Q: What does r²SCAN give for F7 Fr2 Th1 in C2/c, #15?
A: The field gradient Vzz (Fr) is -14.9 ×10²¹ V/m², the field gradient's asymmetry (Fr) is 0.55, the field gradient Vzz (Th) is 13.9 ×10²¹ V/m², the field gradient's asymmetry (Th) is 0.18, the quadrupole coupling size (Th) is 1049 MHz and the highest NQR line (Th) is 313 MHz.

Q: What does r²SCAN give for TaPd8Al2 in C2/m?
A: The nearest neighbours (Pd–Al) is 2.51 Å and the nearest neighbours (Ta–Pd) is 2.64 Å.

Q: What does r²SCAN give for Ag1 Pd2 Pt1 in R-3m, #166?
A: The mean Bader basin volume (Pd) is 15.2 Å³, the mean Bader basin volume (Pt) is 16.3 Å³ and the mean Bader basin volume (Ag) is 15.3 Å³.

Task: estimate the r²SCAN result for Pd8InBi2 in Immm.
Answer: resistivity times mean free path along worst axis 22.8 ×10⁻¹⁶ Ω m²

Q: What does r²SCAN give for K1 O8 Se2 Tb1 in P-3, #147?
A: The electrons per atom (filled shells, K 3p) is 6.0, the band centre from the valence band top (filled shells, K 3p) is -10.72 eV, the electrons per atom (filled shells, Tb 5d) is 1.2, the band centre from the valence band top (filled shells, Tb 5d) is -3.23 eV, the electrons per atom (filled shells, Se 4p) is 1.4 and the band centre from the valence band top (filled shells, Se 4p) is -5.12 eV.

Task: estimate the r²SCAN result for Sc5As4Te in Immm.
Answer: states at the Fermi level per eV per atom of its element (Sc 3d) 0.36, states at the Fermi level per eV per atom of its element (As 4s) 0.001, states at the Fermi level per eV per atom of its element (As 4p) 0.046, states at the Fermi level per eV per atom of its element (Te 5s) 0.001 and states at the Fermi level per eV per atom of its element (Te 5p) 0.041

Q: What does r²SCAN give for B4 Mo1 W3 in Imm2, #44?
A: The nearest neighbours (B–B) is 1.88 Å, the nearest neighbours (W–B) is 2.31 Å and the nearest neighbours (Mo–B) is 2.32 Å.

Task: estimate the r2SCAN+rVV10 result for In2 Li2 S1 Te3 in C2, #5.
Answer: formation energy -0.83 eV per atom

Task: estimate the r²SCAN result for Ba1 Cu3 Se3 in Pm-3n, #223.
Answer: interband ε2 (0.5 eV) 20, interband ε2 (0.75 eV) 18, interband ε2 (1 eV) 5.0, interband ε2 (1.25 eV) 3.3, interband ε2 (1.5 eV) 1.5 and interband ε2 (2 eV) 0.54

Task: estimate the HSE06 result for Au1 Cl6 Np1 in P-1, #2.
Answer: calculated band gap 1.93 eV

Q: What does r2SCAN+rVV10 shifted to the HSE06 gap give for As3 Rb2 in Fmmm, #69?
A: The refractive index at long wavelengths is 2.73, the electronic permittivity is 7.45, the birefringence at long wavelengths is 0.946, the birefringence at 589 nm is 0.803, the onset of direct absorption at 1 per μm is 1.16 eV and the calculated onset above band gap is 0.22 eV.

Q: What does r2SCAN+rVV10 give for Ba2BiSbTe5 in Cmc21?
A: The field gradient Vzz (Bi) is -13.7 ×10²¹ V/m², the field gradient's asymmetry (Bi) is 0.26, the quadrupole coupling size (Bi) is 140 MHz, the highest NQR line (Bi) is 23.2 MHz, the field gradient Vzz (Sb) is -8.16 ×10²¹ V/m² and the field gradient's asymmetry (Sb) is 0.99.

Q: What does r²SCAN give for Cr1 Ga1 Ru1 Ti1 in F-43m, #216?
A: The formation energy is -0.53 eV per atom.

Q: What does r²SCAN give for Ni3AuO in Pm-3m?
A: The net magnetic moment is 0.00 μB per atom.

Q: What does r²SCAN give for Ni3 S4 V1 in P-43m, #215?
A: The volume is 18.0 Å³ per atom.

Task: estimate the r²SCAN result for Ca3 In1 O1 in Pm-3m, #221.
Answer: magnetisation 0.031 T and spin polarisation at Fermi level 9 %